{"formula": "Na₂Zn₂Si₂O₇", "sg": "Ama2", "case": "at 300 K", "xc": "DFT-r2SCAN", "phononic part of the thermal conductivity for heat flow along the crystallographic a axis [W/m·K]": 2.6, "κ_lat (b axis) [W/m·K]": 2.2, "phonon thermal conductivity parallel to c [W/m·K]": 3.0}
{"formula": "VAs₂O₇", "sg": "P2₁", "case": "at 600 K", "xc": "r2SCAN+U", "phononic part of the thermal conductivity for heat flow along the crystallographic a axis [W/m·K]": 2.1, "κ_lat (b axis) [W/m·K]": 1.4, "phonon thermal conductivity parallel to c [W/m·K]": 1.7}
{"formula": "Rb4Mg3H10", "sg": "Cmce", "case": "at 300 K", "xc": "DFT-r2SCAN", "phononic part of the thermal conductivity for heat flow along the crystallographic a axis [W/m·K]": 2.4, "κ_lat (b axis) [W/m·K]": 1.5, "phonon thermal conductivity parallel to c [W/m·K]": 1.3}
{"formula": "titanium oxyfluoride (TiOF₂)", "sg": "C222₁", "case": "at 600 K", "xc": "r2SCAN+rVV10", "lattice thermal conductivity [W/m·K]": 2.9, "k_L (no isotope scattering) [W/m·K]": 2.9, "lattice thermal conductivity at a grain size of 100 nm [W/m·K]": 2.6, "lattice component of thermal diffusivity [mm²/s]": 0.90, "heat capacity at constant volume (C_v) [MJ/(m³ K)]": 3.18, "heat-capacity-weighted phonon–phonon linewidth in per cent of frequency": 6.7}